Simulation summary

A loss peak (mostly the O-H stretch of OH bonded to two Al; the higher in wavenumber of 2 such) in the infrared difference spectrum (after less before, reacting groups only, field normal to the surface, 20 cm-1 line width) of the step O-H* + SiMe3(NMe2) → O-SiMe3* + HNMe2 on surface-hydroxylated α-Al2O3(0001) with bridge-bonded OH at an areal density of 15.3 nm⁻² (simulation cell of 1.4 nm²) was studied in r2SCAN+rVV10 (remark: not checked against measurements; the product may have lower forms), where its infrared intensity lost (per cell, as that of one line of the same height) equals 3.8 km/mol.